Simulation summary

r2SCAN+rVV10 predicts that one Re atom on free-standing monolayer 1T-PtSe2 with one Se vacancy in the upper face (where it lands from above) has a net Bader charge of Re of 0.71 e, a Hirshfeld atomic spin moment, Re of 2.91 μ_B, a net spin magnetization of 3 μ_B and a r_min(Re–Pt) of 2.50 Å.
r2SCAN+rVV10 gives individual Re atom on a free-standing 1H-MoS2 membrane with a single-atom Mo vacancy (adsorbed state, relaxed) a net Bader charge of Re of 1.06 e, a r_min(Re–S) of 2.38 Å and a r_min(Re–Mo) of 3.18 Å.